formula  symmetry  functional  result  observed
cubic dicalcium germanate  Fd-3m  r2SCAN+rVV10  energy separation to the next conduction band at the CBM 2.98 eV; smallest separation ΔE_min to the next band for near-edge hole states 0.00 eV; hole effective mass in the lightest direction 3.57 m_e; effective hole mass m_h* along the direction of largest mass 3.57 m_e; magnitude of the exchange splitting of the valence band edge 0.00 eV; separation ΔE between the top valence band and the next lower band at the hole band edge 0.03 eV  -
hexagonal S₂ScTl  P6₃/mmc  r2SCAN  energy separation to the next conduction band at the CBM 0.19 eV; smallest separation ΔE_min to the next band for near-edge hole states 0.83 eV; hole effective mass in the lightest direction 0.18 m_e; effective hole mass m_h* along the direction of largest mass 0.81 m_e; magnitude of the exchange splitting of the valence band edge 0.00 eV; separation ΔE between the top valence band and the next lower band at the hole band edge 0.93 eV  -
orthorhombic Au₂O₃Si  P2₁2₁2₁  r2SCAN  energy separation to the next conduction band at the CBM 0.00 eV; smallest separation ΔE_min to the next band for near-edge hole states 0.00 eV; hole effective mass in the lightest direction 0.80 m_e; effective hole mass m_h* along the direction of largest mass 3.27 m_e; magnitude of the exchange splitting of the valence band edge 0.00 eV; separation ΔE between the top valence band and the next lower band at the hole band edge 0.18 eV  -
ZnBeSi2N4  Pc  r2SCAN  energy separation to the next conduction band at the CBM 1.26 eV; smallest separation ΔE_min to the next band for near-edge hole states 0.00 eV; hole effective mass in the lightest direction 0.69 m_e; effective hole mass m_h* along the direction of largest mass 3.12 m_e; magnitude of the exchange splitting of the valence band edge 0.00 eV; separation ΔE between the top valence band and the next lower band at the hole band edge 0.00 eV  -
brownmillerite C2A  -  r2SCAN+rVV10  energy separation to the next conduction band at the CBM 1.83 eV; smallest separation ΔE_min to the next band for near-edge hole states 0.40 eV; hole effective mass in the lightest direction 0.67 m_e; magnitude of the exchange splitting of the valence band edge 0.00 eV; separation ΔE between the top valence band and the next lower band at the hole band edge 0.53 eV  -
orthorhombic CdMg₂S₃  Fdd2  r2SCAN  energy separation to the next conduction band at the CBM 1.07 eV; smallest separation ΔE_min to the next band for near-edge hole states 0.00 eV; hole effective mass in the lightest direction 1.01 m_e; effective hole mass m_h* along the direction of largest mass 3.27 m_e; magnitude of the exchange splitting of the valence band edge 0.00 eV; separation ΔE between the top valence band and the next lower band at the hole band edge 0.01 eV  -
trigonal MoO₆Sc₂  P321  r2SCAN+rVV10  energy separation to the next conduction band at the CBM 0.50 eV; smallest separation ΔE_min to the next band for near-edge hole states 0.00 eV; hole effective mass in the lightest direction 3.16 m_e; effective hole mass m_h* along the direction of largest mass 7.73 m_e; magnitude of the exchange splitting of the valence band edge 0.00 eV; separation ΔE between the top valence band and the next lower band at the hole band edge 0.11 eV  -
orthorhombic AgAlMg₂S₄  Pmn2₁  r2SCAN  energy separation to the next conduction band at the CBM 1.21 eV; smallest separation ΔE_min to the next band for near-edge hole states 0.00 eV; hole effective mass in the lightest direction 0.91 m_e; effective hole mass m_h* along the direction of largest mass 6.12 m_e; magnitude of the exchange splitting of the valence band edge 0.00 eV; separation ΔE between the top valence band and the next lower band at the hole band edge 0.00 eV  -
chalcopyrite copper aluminum selenide  -  r2SCAN  energy separation to the next conduction band at the CBM 0.59 eV; smallest separation ΔE_min to the next band for near-edge hole states 0.09 eV; hole effective mass in the lightest direction 0.73 m_e; effective hole mass m_h* along the direction of largest mass 1.20 m_e; magnitude of the exchange splitting of the valence band edge 0.00 eV; separation ΔE between the top valence band and the next lower band at the hole band edge 0.15 eV  -
monoclinic ordered CuGaSe₀.₅S₁.₅  C2  r2SCAN  energy separation to the next conduction band at the CBM 1.22 eV; smallest separation ΔE_min to the next band for near-edge hole states 0.07 eV; hole effective mass in the lightest direction 0.43 m_e; effective hole mass m_h* along the direction of largest mass 1.70 m_e; magnitude of the exchange splitting of the valence band edge 0.00 eV; separation ΔE between the top valence band and the next lower band at the hole band edge 0.12 eV  -
monoclinic BiCsS₄Si  P2₁/c  r2SCAN  energy separation to the next conduction band at the CBM 0.06 eV; smallest separation ΔE_min to the next band for near-edge hole states 0.00 eV; hole effective mass in the lightest direction 2.81 m_e; effective hole mass m_h* along the direction of largest mass 26.01 m_e; magnitude of the exchange splitting of the valence band edge 0.00 eV; separation ΔE between the top valence band and the next lower band at the hole band edge 0.08 eV  -
diaspore (AlO(OH))  Pnma  r2SCAN+rVV10  energy separation to the next conduction band at the CBM 2.53 eV; smallest separation ΔE_min to the next band for near-edge hole states 0.11 eV; hole effective mass in the lightest direction 1.87 m_e; effective hole mass m_h* along the direction of largest mass 5.41 m_e; magnitude of the exchange splitting of the valence band edge 0.00 eV; separation ΔE between the top valence band and the next lower band at the hole band edge 0.25 eV  -
orthorhombic GaLa₃O₆  Cmc2₁  r2SCAN+rVV10  energy separation to the next conduction band at the CBM 0.72 eV; smallest separation ΔE_min to the next band for near-edge hole states 0.01 eV; hole effective mass in the lightest direction 2.01 m_e; effective hole mass m_h* along the direction of largest mass 14.31 m_e; magnitude of the exchange splitting of the valence band edge 0.00 eV; separation ΔE between the top valence band and the next lower band at the hole band edge 0.08 eV  -
rhombohedral AlMgO₄Sc  R3m  r2SCAN+rVV10  energy separation to the next conduction band at the CBM 0.44 eV; smallest separation ΔE_min to the next band for near-edge hole states 0.19 eV; hole effective mass in the lightest direction 2.14 m_e; effective hole mass m_h* along the direction of largest mass 3.02 m_e; magnitude of the exchange splitting of the valence band edge 0.00 eV; separation ΔE between the top valence band and the next lower band at the hole band edge 0.86 eV  -
rhombohedral germanium(II) telluride  -  r2SCAN  energy separation to the next conduction band at the CBM 0.31 eV; smallest separation ΔE_min to the next band for near-edge hole states 1.34 eV; hole effective mass in the lightest direction 0.14 m_e; effective hole mass m_h* along the direction of largest mass 0.21 m_e; magnitude of the exchange splitting of the valence band edge 0.00 eV; separation ΔE between the top valence band and the next lower band at the hole band edge 1.46 eV  hole mass 0.3 m_e (2e+20 carriers per cm³, density-of-states)
cubic beryllium monoxide  Pm-3n  r2SCAN+rVV10  energy separation to the next conduction band at the CBM 2.41 eV; smallest separation ΔE_min to the next band for near-edge hole states 0.00 eV; hole effective mass in the lightest direction 1.08 m_e; effective hole mass m_h* along the direction of largest mass 1.08 m_e; magnitude of the exchange splitting of the valence band edge 0.00 eV; separation ΔE between the top valence band and the next lower band at the hole band edge 0.00 eV  -
trigonal Mg₂N₂Sr  P-3m1  r2SCAN  energy separation to the next conduction band at the CBM 2.22 eV; smallest separation ΔE_min to the next band for near-edge hole states 0.00 eV; hole effective mass in the lightest direction 1.25 m_e; effective hole mass m_h* along the direction of largest mass 1.35 m_e; magnitude of the exchange splitting of the valence band edge 0.00 eV; separation ΔE between the top valence band and the next lower band at the hole band edge 0.01 eV  -
zircon-type hafnium(IV) silicate  -  r2SCAN+rVV10  energy separation to the next conduction band at the CBM 0.07 eV; smallest separation ΔE_min to the next band for near-edge hole states 0.17 eV; hole effective mass in the lightest direction 1.82 m_e; effective hole mass m_h* along the direction of largest mass 6.06 m_e; magnitude of the exchange splitting of the valence band edge 0.00 eV; separation ΔE between the top valence band and the next lower band at the hole band edge 0.56 eV  -
orthorhombic Li₂O₆SnTe  Pnn2  r2SCAN  energy separation to the next conduction band at the CBM 1.80 eV; smallest separation ΔE_min to the next band for near-edge hole states 0.09 eV; hole effective mass in the lightest direction 1.33 m_e; effective hole mass m_h* along the direction of largest mass 8.88 m_e; magnitude of the exchange splitting of the valence band edge 0.00 eV; separation ΔE between the top valence band and the next lower band at the hole band edge 0.23 eV  -
cubic Ag₇AsS₆  P2₁3  r2SCAN  energy separation to the next conduction band at the CBM 0.62 eV; smallest separation ΔE_min to the next band for near-edge hole states 0.00 eV; hole effective mass in the lightest direction 4.31 m_e; effective hole mass m_h* along the direction of largest mass 4.31 m_e; magnitude of the exchange splitting of the valence band edge 0.00 eV; separation ΔE between the top valence band and the next lower band at the hole band edge 0.00 eV  -
monoclinic ordered Ga₀.₇₅Al₀.₂₅N  Pm  r2SCAN+rVV10  energy separation to the next conduction band at the CBM 2.41 eV; smallest separation ΔE_min to the next band for near-edge hole states 0.01 eV; hole effective mass in the lightest direction 1.07 m_e; effective hole mass m_h* along the direction of largest mass 2.20 m_e; magnitude of the exchange splitting of the valence band edge 0.00 eV; separation ΔE between the top valence band and the next lower band at the hole band edge 0.03 eV  -
cubic F₆HfZn  Fm-3m  r2SCAN+rVV10  energy separation to the next conduction band at the CBM 0.97 eV; smallest separation ΔE_min to the next band for near-edge hole states 0.00 eV; hole effective mass in the lightest direction 1.48 m_e; effective hole mass m_h* along the direction of largest mass 1.48 m_e; magnitude of the exchange splitting of the valence band edge 0.00 eV; separation ΔE between the top valence band and the next lower band at the hole band edge 0.00 eV  -
tetragonal CuInMg₂S₄  I-42m  r2SCAN  energy separation to the next conduction band at the CBM 1.22 eV; smallest separation ΔE_min to the next band for near-edge hole states 0.00 eV; hole effective mass in the lightest direction 1.81 m_e; effective hole mass m_h* along the direction of largest mass 4.21 m_e; magnitude of the exchange splitting of the valence band edge 0.00 eV; separation ΔE between the top valence band and the next lower band at the hole band edge 0.00 eV  -